Computed values

## wurtzite AlN (space group P63mc), K on Al's site, net spin 0 μB at charge +2 and 1 μB at charge +1
HISS results
remark: the spin is unsure; may be a broken-symmetry spin state; such values missed their lab check
emission width at 0 K (electron capture at charge +2): 0.60 eV